First-principles data

We ran r²SCAN+rVV10 on the reaction O-H* + Hf(OiPr)4 → O-Hf(OiPr)3* + iPrOH (Hf(OiPr)4 = tetraisopropoxohafnium) at a full inhibitor layer of (dimethylamino)trimethylsilane (bound by SiMe3(NMe2) + H* → SiC3H9* + C2H7N; 2.5 per nm²), less one molecule per cell, on a-HfO$_2$ with an OH site density of 6.7 sites/nm² (1.19 nm² of surface per supercell) (remark: not checked against measurements; one patch of a glass that a learned potential made) and found that its apparent activation energy relative to the separated reactants is -1.19 eV, its transition-state energy relative to the adsorbed state is 0.04 eV, its transition-state energy difference between the inhibited and uninhibited surfaces (inhibited − uninhibited, each at its best site) is 1.49 eV, its final-state energy with products adsorbed, relative to reactants at infinite separation is -1.37 eV and its ΔE$_r$ for non-interacting reactants going to non-interacting products is -0.78 eV.